First-principles data

Task: estimate the SOGGA11 result for Ca2PdH4 [I4/mmm].
Answer: single-crystal elastic constant C13 22.05 GPa, single-crystal elastic constant C33 82.98 GPa, single-crystal elastic constant C44 27.73 GPa, Voigt-Reuss-Hill Poisson ratio ν_VRH 0.210, longitudinal sound speed in the polycrystalline material 4.817 km s⁻¹ and speed of sound (shear waves, polycrystal) 2.919 km s⁻¹

Q: What does PBEsol give for Pd2BiTe [P-6m2]?
A: The single-crystal elastic constant C13 is 85.90 GPa, the single-crystal elastic constant C33 is 165.3 GPa, the single-crystal elastic constant C44 is 33.42 GPa, the Voigt-Reuss-Hill Poisson ratio ν_VRH is 0.390, the longitudinal sound speed in the polycrystalline material is 3.714 km s⁻¹ and the speed of sound (shear waves, polycrystal) is 1.577 km s⁻¹.